When Cd(0001) on Ta3N5(011) (pseudobrookite structure) is calculated with r²SCAN+rVV10, the equilibrium interfacial distance d$_{0}$ is 1.66 Å.
When the In (101)–zinc blende-structured SiC (110) interface is calculated with r²SCAN+rVV10, the equilibrium interfacial distance d$_{0}$ is 2.26 Å.
We ran r²SCAN+rVV10 on the Pt$_{3}$Sn (111)–WO$_{3}$ (010) interface and found that its equilibrium interfacial distance d$_{0}$ is 2.09 Å.
We ran r²SCAN+rVV10 on the Ta (110)–WSi$_{2}$ (001) interface and found that its equilibrium interfacial distance d$_{0}$ is 1.56 Å.